DFT results

| Compound | Space group | System | Method | Remark | Calculated lowest direct bandgap [eV] | experiment |
|---|---|---|---|---|---|---|
| SnC (tin carbide) | P6_3mc, no. 186 | - | HSE | - | 1.679 | - |
| YLuO3 | P63/mmc | -1.2% uniaxial strain along [0001] | PBE0@PBE | - | 5.806 | - |
| BGaN3Sc | P3m1, no. 156 | fixed GaAlBN3 cell | revPBE | - | 2.910 | - |
| ordered Ge0.75Si0.25 | P3m1, no. 156 | - | DFT-LDA | doubtful: the gap is so narrow that the bands may be crossed or inverted | 0.060 | - |
| AlCaLaO6Ti | F-43m, no. 216 | - | HSE | - | 4.505 | - |
| PbCdSeTe | R3m | -1.5% biaxial strain in the (0001) plane, other dimensions held | r²SCAN | - | 1.228 | - |
| α-CsCl | Pm-3m | +1% biaxial strain in the (001) plane | GGA-PBE | - | 4.899 | unstrained CsCl (Pm-3m): band gap 8.3 eV |
| Cl2H4MgO2 | C2/m, no. 12 | - | HSEsol | - | 6.788 | - |